Pb2ZrTiO6 (PZT 50/50) in P4mm, tetragonal by an optimally tuned hybrid (PBE-based) → tuned fraction of short-range exact exchange 20.1 %, quadratic spread of the Wannier function used to tune the functional 2.02 Å²